CuSbS2 (space group C2/c), (110) surface, 9.8 Å film
functional: GGA-PBEsol
VBM depth below vacuum: 4.78 eV
experimental value: CuSbS2 (Pnma): ionisation energy 4.98 eV (thermally treated, after in vacuo surface cleaning, residual Na and oxide, XPS)

GeO4Sn (100) (space group I41md), 9.8 Å thick
functional: TM
VBM depth below vacuum: 7.15 eV

Cl6K2LiSc (100) (space group I4/m), 10.3 Å thick
functional: HISS
VBM depth below vacuum: 8.43 eV

Br5Fr2Na3 (010) (space group C2/m), 4.7 Å thick
functional: rMS-RPBEl
VBM depth below vacuum: 5.45 eV

Ge6SnTe8 (space group R-3), isolated sheet, 2L
functional: rev-vdW-DF2
VBM depth below vacuum: 5.22 eV

AlGa4PSb4 (11-20) (space group R3m), 4.2 Å thick
functional: GGA-PBEsol
VBM depth below vacuum: 5.03 eV

MgTe3Zn2 (100) (space group I-4m2), 8.7 Å thick
functional: HSE06 hybrid DFT
VBM depth below vacuum: 5.94 eV

Hg2S5Zn3 (100) (space group Imm2), 7.8 Å thick
functional: r2SCAN+rVV10
VBM depth below vacuum: 6.15 eV

As2Mg2Sr (11-20) (space group P-3m1), 8.8 Å thick
functional: r2SCAN meta-GGA
VBM depth below vacuum: 4.42 eV

AgCl3Na2 (100) (space group I4/mmm), 7.8 Å thick
functional: r2SCAN meta-GGA
VBM depth below vacuum: 5.44 eV

Hg2Se4TeZn3 (010) (space group R3m), 4.2 Å thick
functional: GGA-PBEsol
VBM depth below vacuum: 5.52 eV

Bi2CaLi2Na2 (11-20) (space group R-3m), 9.9 Å thick
functional: HSE06 hybrid DFT
VBM depth below vacuum: 3.92 eV

perovskite GaO3Y (100), 11.1 Å thick
functional: r2SCAN+D3(BJ)-ATM
VBM depth below vacuum: 6.50 eV

At (space group Cmce), isolated sheet, 4L
functional: vdW-DF-cx
VBM depth below vacuum: 5.68 eV

Al2AsGa2P3 (11-20) (space group P3m1), 7.8 Å thick
functional: DFT-LDA
VBM depth below vacuum: 5.78 eV

Al3As2InP2 (11-20) (space group R3m), 6.0 Å thick
functional: HSE12+SOC
VBM depth below vacuum: 6.03 eV